Computed values

When Sr₄HgSn₂ (space group R-3m, #166) is calculated with r²SCAN shifted to the HSE06 gap with spin–orbit coupling, the theoretical absorption edge offset above Eg is 0.52 eV, the E_onset (direct absorption, α = 10/μm) is 1.02 eV, the optical absorption coefficient for vertical transitions at a wavelength of 589 nm is 67 per μm and the ideal solar cell efficiency for a 0.5 μm thick absorber with direct absorption only is 3.4 %.

When Fr₈I₃Br₄ (space group C2/m, #12) is calculated with r²SCAN+rVV10, the magnetic moment per atom is 0.1 μB per atom.